Relaxed structures from a DFT study of these cases, among others:
- the reaction HCl(g) → HCl(surface, split or whole) on a rearranged form of bare monoclinic HfO2(001), after adsorbing 0.9 HCl per nm²
- the reaction HCl(g) → HCl(surface, split or whole) on a rearranged form of bare monoclinic HfO2(001), after adsorbing 2.8 HCl per nm²
- the removal of one surface atom as H2O(g) on a rearranged form of bare monoclinic HfO2(001), after adsorbing 2.8 HCl per nm²
- the reaction HCl(g) → HCl(surface, split or whole) on a rearranged form of bare monoclinic HfO2(001), after adsorbing 5.7 HCl per nm²
- the removal of one surface atom as HfCl4(g) on a rearranged form of bare monoclinic HfO2(001), after adsorbing 5.7 HCl per nm²
- the removal of one surface atom as H2O(g) on a rearranged form of bare monoclinic HfO2(001), after adsorbing 5.7 HCl per nm²
- the reaction HCl(g) → HCl(surface, split or whole) on a rearranged form of bare monoclinic HfO2(001), after adsorbing 8.5 HCl per nm²
- the removal of one surface atom as HfCl4(g) on a rearranged form of bare monoclinic HfO2(001), after adsorbing 8.5 HCl per nm²

They can include metastable forms and reference structures, such as a clean host or a free molecule. Learned potentials proposed many of the starting structures, and made any amorphous part.

The surface at one coverage (ClHHf32O64), relaxed in r2SCAN+rVV10 with the first 24 atoms held:
98
Lattice="10.179 0 0 0 10.3684 0 0 0 29" pbc="T T F"
O 4.043 3.686 2
O 9.132 3.686 2
O 4.043 8.87 2
O 9.132 8.87 2
O 1.29 1.035 2.263
O 6.38 1.035 2.263
O 1.29 6.219 2.263
O 6.38 6.219 2.263
Hf 2.806 4.949 2.895
Hf 7.896 4.949 2.895
Hf 2.806 10.133 2.895
Hf 7.896 10.133 2.895
Hf 0.106 2.399 3.099
Hf 5.196 2.399 3.099
Hf 0.106 7.583 3.099
Hf 5.196 7.583 3.099
O 1.55 3.67 3.667
O 6.64 3.67 3.667
O 1.55 8.854 3.667
O 6.64 8.854 3.667
O 3.633 1.3 3.998
O 8.723 1.3 3.998
O 3.633 6.484 3.998
O 8.723 6.484 3.998
O 3.926 3.962 4.59
O 9.013 3.969 4.595
O 3.935 9.149 4.557
O 9.02 9.151 4.57
O 0.876 1.595 4.995
O 5.966 1.59 4.993
O 0.869 6.776 4.985
O 5.968 6.769 4.976
Hf 2.487 7.973 5.449
Hf 2.468 2.81 5.478
Hf 7.552 2.81 5.471
Hf 7.573 7.973 5.454
Hf 4.741 0.22 5.812
Hf 9.837 0.224 5.818
Hf 4.753 5.411 5.818
Hf 9.838 5.416 5.827
O 1.219 4.158 6.31
O 6.314 4.154 6.317
O 1.229 9.338 6.287
O 6.312 9.328 6.295
O 3.173 1.283 6.748
O 8.274 1.308 6.736
O 3.182 6.447 6.689
O 8.284 6.473 6.718
O 3.624 9.01 7.092
O 8.704 9.03 7.124
O 3.567 3.808 7.196
O 8.658 3.84 7.2
O 5.586 6.211 7.628
O 0.43 0.992 7.685
O 5.516 0.98 7.677
O 0.486 6.213 7.665
Hf 2.079 4.965 8.092
Hf 7.129 4.96 8.113
Hf 2.087 10.112 8.067
Hf 7.156 10.121 8.067
Hf 4.26 2.316 8.524
Hf 9.384 2.377 8.476
Hf 9.502 7.649 8.462
Hf 4.44 7.663 8.464
O 0.687 3.703 8.964
O 5.766 3.67 8.961
O 0.894 8.803 8.977
O 6.024 8.793 9.021
O 2.947 6.469 9.289
O 7.981 6.51 9.33
O 2.635 1.263 9.4
O 7.795 1.286 9.357
O 3.341 9.089 9.659
O 8.365 9.149 9.727
O 3.067 3.94 9.854
O 8.141 3.923 9.866
O 5.35 6.763 10.307
O 0 1.577 10.402
O 5.003 1.553 10.361
O 0.146 6.864 10.382
Hf 1.92 7.846 10.714
Hf 6.463 2.849 10.808
Hf 1.467 2.92 10.825
Hf 7.038 7.823 10.788
Hf 8.694 0.433 11.025
Hf 4.087 5.391 10.95
Hf 9.146 5.366 10.956
Hf 3.401 0.322 11.157
O 0.345 4.212 11.774
O 5.416 4.166 11.777
O 1.892 9.5 11.751
O 7.812 6.38 11.928
O 2.838 6.51 11.909
O 7.605 1.691 11.975
O 2.609 1.881 12.028
O 8.212 9.125 12.182
Cl 5.251 9.274 12.244
H 7.988 9.12 13.117

The surface at one coverage (Cl3H3Hf32O64), relaxed in r2SCAN+rVV10 with the first 24 atoms held:
102
Lattice="10.179 0 0 0 10.3684 0 0 0 29" pbc="T T F"
O 4.043 3.686 2
O 9.132 3.686 2
O 4.043 8.87 2
O 9.132 8.87 2
O 1.29 1.035 2.263
O 6.38 1.035 2.263
O 1.29 6.219 2.263
O 6.38 6.219 2.263
Hf 2.806 4.949 2.895
Hf 7.896 4.949 2.895
Hf 2.806 10.133 2.895
Hf 7.896 10.133 2.895
Hf 0.106 2.399 3.099
Hf 5.196 2.399 3.099
Hf 0.106 7.583 3.099
Hf 5.196 7.583 3.099
O 1.55 3.67 3.667
O 6.64 3.67 3.667
O 1.55 8.854 3.667
O 6.64 8.854 3.667
O 3.633 1.3 3.998
O 8.723 1.3 3.998
O 3.633 6.484 3.998
O 8.723 6.484 3.998
O 3.929 3.964 4.597
O 9.006 3.954 4.593
O 9.013 9.139 4.576
O 3.928 9.152 4.578
O 0.902 6.748 4.928
O 0.889 1.574 4.989
O 5.966 1.594 4.994
O 5.978 6.766 4.962
Hf 2.482 7.968 5.45
Hf 2.463 2.816 5.477
Hf 7.542 2.819 5.487
Hf 7.548 7.994 5.475
Hf 4.734 0.236 5.83
Hf 9.84 0.213 5.809
Hf 4.766 5.418 5.822
Hf 9.839 5.429 5.779
O 1.197 4.15 6.301
O 6.317 4.163 6.345
O 1.185 9.267 6.338
O 6.296 9.338 6.329
O 3.179 1.318 6.749
O 8.286 1.3 6.731
O 3.238 6.502 6.7
O 8.299 6.476 6.721
O 8.687 9.036 7.131
O 3.598 9.055 7.135
O 8.65 3.847 7.228
O 3.546 3.861 7.204
O 0.548 6.288 7.505
O 5.645 6.272 7.595
O 0.438 0.957 7.662
O 5.536 1.037 7.666
Hf 2.006 4.959 8.101
Hf 7.165 5.005 8.14
Hf 2.029 10.053 8.119
Hf 7.181 10.187 8.098
Hf 4.41 7.642 8.438
Hf 9.536 7.633 8.41
Hf 9.396 2.34 8.475
Hf 4.253 2.357 8.489
O 0.733 3.628 8.949
O 5.75 3.755 8.974
O 5.961 8.872 9.048
O 0.844 8.79 9.125
O 2.965 6.412 9.277
O 2.696 1.201 9.366
O 7.777 1.389 9.363
O 8.027 6.611 9.365
O 3.287 8.987 9.74
O 8.34 9.251 9.714
O 3.085 3.84 9.865
O 8.194 4.031 9.935
O 0.368 6.456 10.023
O 5.375 6.724 10.2
O 0.008 1.498 10.3
O 5.054 1.57 10.325
Hf 6.971 7.911 10.646
Hf 6.594 2.826 10.738
Hf 1.488 2.766 10.81
Hf 4.203 5.27 10.844
Hf 1.907 7.619 10.805
Hf 3.603 0.293 11.056
Hf 9.311 5.387 11.105
Hf 8.76 0.394 11.234
O 0.345 4.036 11.768
O 5.638 4.239 11.761
O 7.548 6.219 11.934
O 3.027 6.38 11.876
O 2.072 9.399 11.864
O 7.515 1.632 11.988
O 2.688 1.73 11.976
H 6.831 5.554 12.061
O 8.103 8.934 12.091
Cl 5.25 9.206 12.271
H 1.463 9.736 12.554
Cl 0.216 7.088 12.776
H 8.171 8.735 13.03
Cl 10.097 0.517 13.278

The surface at one coverage (Cl6H6Hf32O64), relaxed in r2SCAN+rVV10 with the first 24 atoms held:
108
Lattice="10.179 0 0 0 10.3684 0 0 0 29" pbc="T T F"
O 4.043 3.686 2
O 9.132 3.686 2
O 4.043 8.87 2
O 9.132 8.87 2
O 1.29 1.035 2.263
O 6.38 1.035 2.263
O 1.29 6.219 2.263
O 6.38 6.219 2.263
Hf 2.806 4.949 2.895
Hf 7.896 4.949 2.895
Hf 2.806 10.133 2.895
Hf 7.896 10.133 2.895
Hf 0.106 2.399 3.099
Hf 5.196 2.399 3.099
Hf 0.106 7.583 3.099
Hf 5.196 7.583 3.099
O 1.55 3.67 3.667
O 6.64 3.67 3.667
O 1.55 8.854 3.667
O 6.64 8.854 3.667
O 3.633 1.3 3.998
O 8.723 1.3 3.998
O 3.633 6.484 3.998
O 8.723 6.484 3.998
O 3.948 3.961 4.563
O 9.026 3.968 4.561
O 3.938 9.148 4.573
O 9.031 9.161 4.56
O 5.945 1.605 5.001
O 5.966 6.788 4.991
O 0.828 1.681 5.057
O 0.82 6.865 5.087
Hf 7.565 2.793 5.439
Hf 7.579 7.986 5.441
Hf 2.5 2.812 5.468
Hf 2.462 8.047 5.5
Hf 4.728 0.218 5.839
Hf 9.842 0.219 5.814
Hf 4.743 5.412 5.805
Hf 9.847 5.375 5.823
O 6.344 4.191 6.244
O 1.341 4.276 6.208
O 6.362 9.384 6.242
O 1.337 9.535 6.21
O 8.274 1.303 6.725
O 8.295 6.496 6.735
O 3.174 1.323 6.796
O 3.175 6.502 6.772
O 8.698 3.828 7.107
O 3.658 3.852 7.15
O 8.735 9.02 7.118
O 3.633 9.063 7.15
O 5.542 6.158 7.64
O 5.551 0.967 7.667
O 0.331 0.825 7.803
O 0.309 5.887 7.817
Hf 7.147 4.937 8.043
Hf 7.189 10.148 8.034
Hf 2.118 4.949 8.084
Hf 2.018 10.122 8.199
Hf 9.446 2.421 8.438
Hf 9.469 7.54 8.399
Hf 4.294 7.568 8.426
Hf 4.32 2.355 8.477
O 1.181 8.283 8.455
O 1.069 3.339 8.689
O 5.976 8.716 8.832
O 5.986 3.515 8.892
O 7.924 1.261 9.343
O 7.888 6.428 9.361
O 2.842 1.258 9.469
O 2.812 6.434 9.454
O 8.315 3.925 9.706
O 8.317 9.081 9.718
O 3.3 3.937 9.807
O 3.388 9.066 9.788
O 5.203 6.694 10.22
O 5.208 1.539 10.291
O 0.894 9.843 10.319
O 10.084 1.941 10.441
O 10.114 7.075 10.382
Hf 6.755 7.877 10.563
Hf 1.709 8 10.572
Hf 6.841 2.665 10.667
Hf 1.653 2.924 10.708
Hf 9.283 0.151 10.842
Hf 9.087 5.392 10.932
Hf 3.91 0.25 11.13
O 0.625 4.547 11.081
Hf 3.943 5.42 11.137
O 5.616 4.12 11.502
O 5.648 9.292 11.548
O 7.66 1.141 11.83
O 2.342 1.375 11.925
O 2.392 6.534 11.907
O 7.827 6.763 11.979
H 5.842 4.316 12.428
H 5.801 9.497 12.486
H 7.412 1.046 12.758
Cl 8.256 3.878 12.769
H 7.316 6.525 12.774
Cl 2.65 9.093 12.785
H 2.464 1.519 12.872
Cl 2.862 3.91 12.905
H 2.466 6.701 12.854
Cl 9.372 9.381 12.953
Cl 4.97 1.109 13.317
Cl 5.09 6.406 13.255

The surface at one coverage (Cl9H9Hf32O64), relaxed in r2SCAN+rVV10 with the first 24 atoms held:
114
Lattice="10.179 0 0 0 10.3684 0 0 0 29" pbc="T T F"
O 4.043 3.686 2
O 9.132 3.686 2
O 4.043 8.87 2
O 9.132 8.87 2
O 1.29 1.035 2.263
O 6.38 1.035 2.263
O 1.29 6.219 2.263
O 6.38 6.219 2.263
Hf 2.806 4.949 2.895
Hf 7.896 4.949 2.895
Hf 2.806 10.133 2.895
Hf 7.896 10.133 2.895
Hf 0.106 2.399 3.099
Hf 5.196 2.399 3.099
Hf 0.106 7.583 3.099
Hf 5.196 7.583 3.099
O 1.55 3.67 3.667
O 6.64 3.67 3.667
O 1.55 8.854 3.667
O 6.64 8.854 3.667
O 3.633 1.3 3.998
O 8.723 1.3 3.998
O 3.633 6.484 3.998
O 8.723 6.484 3.998
O 3.93 3.964 4.578
O 9.02 3.963 4.576
O 3.929 9.148 4.579
O 9.02 9.148 4.578
O 0.875 1.596 4.988
O 5.963 1.598 4.99
O 0.876 6.781 4.987
O 5.963 6.783 4.99
Hf 2.471 2.811 5.464
Hf 7.56 2.812 5.464
Hf 2.47 7.995 5.466
Hf 7.56 7.996 5.465
Hf 4.749 0.226 5.816
Hf 9.838 0.226 5.816
Hf 4.748 5.411 5.817
Hf 9.837 5.411 5.813
O 1.233 4.173 6.288
O 6.325 4.176 6.286
O 1.233 9.355 6.291
O 6.325 9.359 6.287
O 3.188 1.306 6.74
O 8.277 1.306 6.739
O 3.186 6.49 6.744
O 8.278 6.49 6.739
O 3.591 3.853 7.159
O 8.683 3.853 7.156
O 3.592 9.037 7.162
O 8.684 9.038 7.16
O 0.456 0.997 7.648
O 0.459 6.185 7.643
O 5.544 0.993 7.65
O 5.544 6.18 7.651
Hf 2.065 4.962 8.093
Hf 7.158 4.962 8.095
Hf 2.067 10.146 8.098
Hf 7.158 10.145 8.096
Hf 4.316 2.372 8.459
Hf 9.402 2.373 8.46
Hf 4.314 7.557 8.464
Hf 9.408 7.558 8.461
O 0.821 3.596 8.932
O 5.913 3.593 8.925
O 0.822 8.785 8.941
O 5.914 8.776 8.928
O 2.752 1.313 9.368
O 7.841 1.312 9.364
O 2.754 6.49 9.379
O 7.847 6.497 9.365
O 3.19 3.938 9.792
O 8.282 3.933 9.79
O 3.19 9.121 9.801
O 8.281 9.121 9.799
O 0.009 1.554 10.268
O 5.095 1.563 10.27
O 0.026 6.731 10.256
O 5.098 6.742 10.271
Hf 1.674 2.723 10.675
Hf 6.766 2.725 10.672
Hf 1.677 7.912 10.686
Hf 6.764 7.911 10.677
Hf 3.916 5.383 11.139
Hf 9.026 5.386 11.146
Hf 3.923 0.207 11.161
Hf 9.018 0.201 11.161
O 5.417 4.02 11.534
O 5.403 9.184 11.544
O 0.326 3.997 11.555
O 0.304 9.165 11.563
O 2.194 1.048 11.788
O 7.288 1.042 11.778
O 2.215 6.245 11.813
O 7.298 6.231 11.773
H 0.514 4.094 12.505
H 5.616 4.107 12.482
H 0.476 9.231 12.519
H 5.596 9.272 12.493
H 1.782 0.945 12.669
H 6.885 0.95 12.664
H 1.856 6.166 12.718
H 6.964 6.157 12.685
Cl 2.821 3.618 12.809
Cl 7.886 3.605 12.811
Cl 2.799 8.809 12.826
Cl 7.871 8.799 12.826
Cl 9.87 6.195 13.348
Cl 4.824 1.007 13.374
Cl 9.904 0.999 13.377
Cl 4.862 6.209 13.373
H 3.388 6.256 15.092
Cl 2.289 6.265 15.77

The surface at one coverage (Cl12H12Hf32O64), relaxed in r2SCAN+rVV10 with the first 24 atoms held:
120
Lattice="10.179 0 0 0 10.3684 0 0 0 29" pbc="T T F"
O 4.043 3.686 2
O 9.132 3.686 2
O 4.043 8.87 2
O 9.132 8.87 2
O 1.29 1.035 2.263
O 6.38 1.035 2.263
O 1.29 6.219 2.263
O 6.38 6.219 2.263
Hf 2.806 4.949 2.895
Hf 7.896 4.949 2.895
Hf 2.806 10.133 2.895
Hf 7.896 10.133 2.895
Hf 0.106 2.399 3.099
Hf 5.196 2.399 3.099
Hf 0.106 7.583 3.099
Hf 5.196 7.583 3.099
O 1.55 3.67 3.667
O 6.64 3.67 3.667
O 1.55 8.854 3.667
O 6.64 8.854 3.667
O 3.633 1.3 3.998
O 8.723 1.3 3.998
O 3.633 6.484 3.998
O 8.723 6.484 3.998
O 9.032 3.963 4.538
O 3.943 3.963 4.563
O 3.928 9.145 4.589
O 9.023 9.158 4.568
O 0.86 1.607 5.019
O 5.958 1.591 5.001
O 0.873 6.793 4.998
O 5.962 6.779 4.992
Hf 7.576 2.805 5.442
Hf 7.57 7.985 5.446
Hf 2.496 2.793 5.453
Hf 2.475 7.99 5.478
Hf 4.753 0.211 5.832
Hf 9.838 0.218 5.838
Hf 4.76 5.396 5.823
Hf 9.851 5.385 5.799
O 1.267 4.184 6.257
O 6.354 4.188 6.263
O 6.317 9.323 6.302
O 1.248 9.367 6.294
O 3.181 1.27 6.736
O 8.282 6.47 6.732
O 8.257 1.296 6.751
O 3.173 6.47 6.769
O 3.606 3.815 7.118
O 8.732 3.837 7.057
O 8.685 9.002 7.107
O 3.59 9.002 7.197
O 0.398 0.92 7.736
O 5.542 0.956 7.676
O 0.435 6.136 7.667
O 5.521 6.155 7.671
Hf 2.09 4.96 8.057
Hf 7.205 4.962 8.077
Hf 2.051 10.131 8.122
Hf 7.169 10.138 8.073
Hf 9.347 7.525 8.425
Hf 4.318 2.359 8.463
Hf 9.381 2.444 8.462
Hf 4.326 7.528 8.506
O 0.873 3.576 8.884
O 5.932 3.574 8.859
O 0.849 8.663 8.93
O 5.892 8.799 9.001
O 2.702 1.347 9.322
O 7.722 6.597 9.336
O 7.897 1.27 9.403
O 2.714 6.441 9.462
O 8.289 3.897 9.557
O 3.332 3.922 9.715
O 8.33 9.154 9.656
O 3.143 9.022 9.813
O 5.163 1.758 10.321
O 5.106 6.73 10.332
O 10.114 6.748 10.299
O 0.002 1.721 10.438
Hf 1.752 2.673 10.545
H 3.77 9.428 10.458
Hf 6.88 2.896 10.605
Hf 1.566 7.849 10.742
Hf 6.807 7.894 10.661
H 9.696 6.005 10.751
H 4.981 0.989 10.887
Hf 8.968 0.189 11.052
Hf 3.814 5.385 11.117
O 5.601 4.261 11.517
O 1.771 4.565 11.496
O 0.74 9.601 11.466
O 7.371 1.234 11.812
O 8.176 8.863 12.017
Cl 5.176 9.47 11.958
O 2.946 7.093 12.061
H 6.072 4.781 12.208
H 1.245 4.754 12.286
H 1.113 9.973 12.285
Cl 8.662 3.851 12.454
Cl 2.669 1.755 12.615
H 7.134 1.237 12.758
Cl 6.857 6.548 12.863
H 8.176 8.662 12.957
Cl 0.329 6.974 13.238
Cl 9.623 0.767 13.619
Cl 3.841 4.906 13.71
Hf 2.633 7.112 14.092
H 5.438 7.227 14.114
H 1.443 2.881 14.154
O 0.757 3.459 14.544
H 4.844 8.62 14.537
Cl 6.54 2.179 14.632
O 4.687 7.665 14.589
Cl 2.352 9.394 14.615
Hf 8.814 2.888 14.875
H 1.18 4.149 15.096
Cl 8.498 5.024 15.74
Cl 1.912 6.026 16.093
Cl 9.323 1.774 16.85
